First-principles data

Task: estimate the PBEsol result for InCo (Pm-3m, #221) (keeping the RhIn lattice).
Answer: net magnetization 0.26 μB/atom